rock-salt HfN in Fm-3m, (001) surface, 11.3 Å film / PW91 / density of states within about 0.2 eV of the Fermi level 0.326 states/eV per atom
Mn3Sn in P63/mmc, No. 194 / DFT-LDA (remark: doubtful) / density of states within about 0.2 eV of the Fermi level 0.992 states/eV per atom / spin polarisation near the Fermi level 3.05 %
TaTiO4 in Cmmm, No. 65, (010) face, 10.2 Å thick film / vdW-DF-C09 / density of states within about 0.2 eV of the Fermi level 0.441 states/eV per atom / spin polarisation near the Fermi level 71.76 % / largest spin moment on one atom 0.588 μB
TiMo in Cmmm, (010) surface, 13.9 Å film / MS2 / density of states within about 0.2 eV of the Fermi level 1.109 states/eV per atom
rocksalt InP in Fm-3m, No. 225, (110) face, 5.8 Å thick film / DFT (PBEsol) / density of states within about 0.2 eV of the Fermi level 0.642 states/eV per atom
B2 RuAl, (110) face, 16.8 Å thick film / DFT-LDA / density of states within about 0.2 eV of the Fermi level 0.869 states/eV per atom
Si3C, (11-20) slab, ~8 Å thick, outermost Si replaced by Ge / DFT (PBEsol) / density of states within about 0.2 eV of the Fermi level 0.270 states/eV per atom
Co3Al8 in C2/m, No. 12, (100) face, 12.1 Å thick film / DFT (PBEsol) / density of states within about 0.2 eV of the Fermi level 0.378 states/eV per atom
Hf3ZrN4 in Imm2, No. 44, (100) face, 6.3 Å thick film / r2SCAN+rVV10 / density of states within about 0.2 eV of the Fermi level 0.513 states/eV per atom
CoPd in C2/m, No. 12, (100) face, 8.7 Å thick film / DFT (PBE) / density of states within about 0.2 eV of the Fermi level 1.280 states/eV per atom / spin polarisation near the Fermi level -77.36 % / largest spin moment on one atom 2.025 μB
Mg3Au in P63/mmc, (0001) surface, 8.5 Å film / DFT (PBE) / density of states within about 0.2 eV of the Fermi level 0.350 states/eV per atom
ZrTi4N5 in Immm / DFT (PBEsol) / density of states within about 0.2 eV of the Fermi level 0.393 states/eV per atom
Sr2CuO3 in Immm, No. 71, (010) face, 4.0 Å thick film / DFT (PBEsol) / density of states within about 0.2 eV of the Fermi level 0.709 states/eV per atom
Ni4InSb in P-6m2, (11-20) surface, 6.3 Å film / DFT (PBE) / density of states within about 0.2 eV of the Fermi level 0.843 states/eV per atom
MnNiAgGa in P4mm, (110) surface, 4.0 Å film / DFT (PBE) / density of states within about 0.2 eV of the Fermi level 0.863 states/eV per atom / spin polarisation near the Fermi level -38.61 % / largest spin moment on one atom 3.866 μB
HfZr3N4 in Imm2, (100) surface, 6.3 Å film / r2SCAN meta-GGA / density of states within about 0.2 eV of the Fermi level 0.513 states/eV per atom